DFT results

gas-phase dissociation Co(OAc)2⁻ (rearranged) → Co(OAc)⁻ (rearranged) + OAc / ωB97M-V//ωB97X-D3(BJ) (remark: not checked against measurements) / dissociation energy (T = 0 K) 4.84 eV
the gas-phase reaction HF + Si(OH)3(Si(OH)3) → SiH(OH)3 + SiF(OH)3, second reactant: a molecular model of an oxygen vacancy, which is an Si-Si bond; surface modeled: silica / transition-state theory with Eckart tunneling on r²SCAN-D4//ωB97X-D3(BJ) (remark: not checked against measurements) / log10 of the bimolecular rate constant in cm³/(molecule·s) at 100 °C (high-pressure limit) -24.4 / log10 of the bimolecular rate constant in cm³/(molecule·s) at 200 °C (high-pressure limit) -22.2 / log10 of the bimolecular rate constant in cm³/(molecule·s) at 300 °C (high-pressure limit) -20.7 / log10 of the bimolecular rate constant in cm³/(molecule·s) at 400 °C (high-pressure limit) -19.6
thermal atomic layer deposition of NiSi from Ni(PF₃)₄ followed by SiH₂Cl₂ on the mixed Ni/Si-terminated NiSi(111) surface, doses: 10 Pa for 2 s then 100 Pa for 10 s, with 5 s purges / a mean-field microkinetic model on r²SCAN+rVV10//rev-vdW-DF2 (worse than guessing on published processes) (remark: this model missed its lab check; no growth of NiSi; that may be false, as this functional puts deposition too far uphill; not yet steady) / net growth per cycle (GPC) of Ni at 100 °C 0.00 atoms/nm² / net growth per cycle (GPC) of Si at 100 °C 0.00 atoms/nm² / net growth per cycle (GPC) of Ni at 400 °C 0.00 atoms/nm² / net growth per cycle (GPC) of Si at 400 °C 0.027 atoms/nm²
Ru(0001) (clean surface), (1-ethyl-1,4-cyclohexadiene)(ethylbenzene)ruthenium adsorbed on a full inhibitor layer of 3-hexyne (bound by hexyne → C6H9* + ½ H2; 3.2 per nm²), less one molecule per cell,, A = 1.57 nm², P = 10 Pa / transition-state theory on r²SCAN+rVV10 (remark: not checked against measurements; with estimated vibrations) / base-10 logarithm of the equilibrium fractional coverage of the intact adsorbate at 250 °C, without reactions -9.4
Σ9 (110) twist grain boundary in bcc Mo / r2SCAN (remark: this method missed its lab check) / excess energy of the grain boundary per unit area 1.217 J m⁻² / area-normalised excess volume 0.14 Å
gaseous W(CO)5(PH3), name: pentacarbonyl(phosphine)tungsten / ωB97M-V//ωB97X-D3(BJ) / W 5d weight in the hole orbital created by vertical ionization 64 % / O 2p weight in the hole orbital created by vertical ionization 18 % / C 2p weight in the hole orbital created by vertical ionization 12 % / root-mean-square radius of the orbital emptied on vertical ionisation 2.0 Å
B2 ScCu (space group Pm-3m) / LAK (remark: not checked against measurements) / combined area of the spin-up and spin-down Fermi surfaces 34.5 Å⁻² / average carrier speed at the Fermi level 6.15 ×10⁵ m/s / N(EF) 0.613 states/(eV atom)
Cl in place of one Si atom 2.1 Å below the Ru/Si-terminated CsCl-type RuSi(110) surface / RPBE on rescaled rev-vdW-DF2 geometries (remark: the same calculation in rev-vdW-DF2 missed its lab check on pure metals) / E_sub (Cl from HCl(g) − ½H₂(g), Si to Si(s)) 5.05 eV / energy change on moving the impurity to this site from an equivalent site 4.2 Å below the surface -0.37 eV
clean, 2×1-reconstructed (001) face of silicon, band of the Si-Si stretch of SiH3 bonded to Si (mixed with the motion of the slab's own bonds; one mode per cell) at the reacting site after the step SiH4(g) → SiH3* + H* (at the two atoms of one dimer (bare Si and bare Si)), 2.4 nm² surface cell / rev-vdW-DF2 (remark: not checked against measurements; the product may have lower forms) / infrared intensity per cell for polarization perpendicular to the surface 0.2 km/mol
GeSi₃ (space group P4̄m2, no. 115), point defect Rh_{Si}, ordered alloy, Wyckoff position 1c coordinated by 4 Si atoms at 2.36 Å on average / HSE06 (remark: unreliable, as a larger cell changes the relaxation energy greatly; this method missed its lab check on levels) / lattice reorganization energy λ (e⁻ capture, initial q = +1) 0.21 eV / average phonon energy for electron capture in charge state +1 27 meV
gas-phase dissociative electron attachment e⁻ + MnCp(OH) → MnCp⁻ + OH / B2GP-PLYP-D3(BJ)//ωB97X-D3(BJ) (remark: not checked against measurements) / thermochemical threshold at 0 K 3.39 eV
Si–O bond cleavage by H₃PO₄ in the low-k organosilicate cluster model Si(CH₃)(OH)₂-OH in aqueous solution, 3 extra explicit H2O, [etchant] = 1 M, associative pathway / r²SCAN-D4/SMD//B3LYP-D4 (remark: this method missed its lab check; the change with temperature is unreliable) / log10 of the Eyring rate constant per bond (s⁻¹) at 80 °C and 1 M etchant 1.5 / log10 of the Eyring rate constant per bond (s⁻¹) at 160 °C and 1 M etchant 1.6
CaSi (space group Cmcm, no. 63), point defect Siᵢ / r2SCAN (remark: this method missed its lab check on diffusion in compounds; a lower path may exist; uses lower magnetic states in which it wasn't relaxed) / migration barrier along the c axis relative to the lowest metastable state on the path 0.19 eV
low-density non-crystalline InGaZnO₄ (mass density 5.24 g/cm³), In atom (bonded to 5 O; to 6 O without the defect; 3.94 Å from the defect) at an O vacancy holding one H (charge -1; as H on metal; the missing O was bonded to 1 Ga and 2 Zn; nearest metals Zn at 1.6 Å, Ga at 1.7 Å, Zn at 2.1 Å, Zn at 2.8 Å and Zn at 3.7 Å) / HSE06 on r²SCAN geometries (remark: such values missed their lab check, which had only other elements; a learned potential made the glass; it may ionize in a larger cell; metals trap two of the electrons, and in HSE06 such forms are almost never as stable as charge +1; the sign means little, as η is near 1) / ¹¹⁵In NMR quadrupolar coupling parameter C_Q 338 MHz
amorphous oxide with a metal composition of In:Ga:Zn = 5:1:6, O atom (bonded to 4 Zn at 1.89 to 2.14 Å), pristine, quenched model 1 / LAK on r²SCAN geometries (remark: such values missed their lab check; a learned potential made the glass) / ¹⁷O quadrupole coupling constant (C_Q) -2.71 MHz
single Mo adatom on Ta(110) with Ti in a quarter of its top layer / RPBE (remark: not checked against measurements; the added element's arrangement is assumed) / activation energy for adatom hopping along the easiest direction 0.664 eV
5-fold site on the ScF₃(100) surface, top Sc atom (originally bonded to 5 F) carrying 3 Cl (the surface has 3 F fewer), 1.62 nm² supercell / r²SCAN+rVV10 (remark: a state may be metastable) / Bader net atomic charge (NAC) of Sc 2.19 e / overall QTAIM (Bader) charge of the ligands -2.14 e / outward atomic displacement of Sc 0.07 Å / shortest bond length between the Sc atom and the surface 1.97 Å / number of remaining Sc–surface bonds 3
interstitial Cl in amorphous In-Ga-Zn oxide (In:Ga:Zn = 1:4:1), mean over sites, Fermi level at the conduction band minimum, against ½Cl2 / HSE06 (relaxed in HSE06) (remark: a learned potential made the glass; not checked against measurements) / defect formation energy E^f[X^q] for q = -1 -0.84 eV
amorphous In-Ga mixed oxide with a molar In-to-Ga ratio of 1:5, Ga atom (bonded to 5 O; 3.79 Å from the defect) at an O vacancy (charge +2; the missing O was bonded to 3 Ga; nearest metals Ga at 2.1 Å, Ga at 2.6 Å, Ga at 2.7 Å, Ga at 3.1 Å and Ga at 3.4 Å) / r2SCAN (remark: such values missed their lab check; a learned potential made the glass; includes a lasting rearrangement of the glass) / C_Q(⁷¹Ga) -12.7 MHz / electric-field-gradient (EFG) asymmetry η 0.67
MoF₄ → MoF₃ + F (gas phase) / ωB97M-V//ωB97X-D3(BJ) (remark: not checked against measurements) / bond dissociation energy at 0 K 4.49 eV
amorphous oxide with a metal composition of In:Ga:Zn = 3:2:1, O atom (bonded to 2 In and 1 Ga at 1.85 to 2.12 Å), pristine, quenched model 2 / LAK on r²SCAN geometries (remark: such values missed their lab check; a learned potential made the glass) / ¹⁷O quadrupole coupling constant (C_Q) 3.94 MHz
β-Si₃N₄(0001) with 6.0 NH₂/nm² and 6.0 NH/nm², band of the Si-H stretch of SiH3 bonded to N (2 modes per cell) at the reacting site after the step N-H* + SiH3(NiPr2) → N-SiH3* + HNiPr2, 1.5 nm² surface cell / PBEsol (remark: not checked against measurements; the product may have lower forms) / infrared intensity per cell for polarization perpendicular to the surface 55 km/mol
gas-phase dissociative ionization e⁻ + SnH2Et → SnH2⁺ (as loosely held pieces) + C2H5 + 2 e⁻ / r²SCAN-D4//ωB97X-D3(BJ) (remark: not checked against measurements) / thermochemical threshold at 0 K 9.32 eV
an O vacancy with added F near the interface of SiO2 on the polar faces of GaN, 0.7 Å into the amorphous SiO2 from interface 1, the Ga face, (0001), of GaN against SiO2 / r2SCAN (remark: one site in one model; not checked against measurements) / energy released on binding a free F atom, with the defect in charge state +1 both before and after 6.76 eV / energy released on binding a free F atom, with the defect in charge state 0 both before and after 5.53 eV / energy released on binding a free F atom, with the defect in charge state -1 both before and after 5.31 eV / Eb vs. free F atom (EF = EV of GaN, positive when bound) 5.39 eV / F binding energy relative to the gas-phase atom (positive when bound, EF midway between the VBM and CBM of GaN) 6.56 eV / energy released on binding a free F atom with the Fermi level at the bottom of the GaN conduction band 5.53 eV